Computed values

- ordered Sr0.5Ca1.5Cu (P4mm, #99): PET-MAD-S 1.6 (machine-learned potential) formation energy 0.01 eV per atom
- SrNa2GeCl6 (R3, #146): DFT (r2SCAN) formation energy -1.91 eV per atom
- PtCuSb (F-43m, #216): mBEEF formation energy -0.38 eV per atom
- BeHgC4N4S4 (I-4, #82): DFT-PBEsol formation energy 0.00 eV per atom
- LuHBrI (P63mc): r2SCAN+D3(BJ) formation energy -1.63 eV per atom
- Sc2CuAsS2 (I-4m2, #119): N12 formation energy -0.93 eV per atom
- MgYRhCu (F-43m): hybrid DFT (HSE06) (remark: doubtful: it includes the strain energy of another functional's geometry) formation energy -0.50 eV per atom
- SnAlCuS4 (I-4, #82): r2SCAN+SOC formation energy -0.76 eV per atom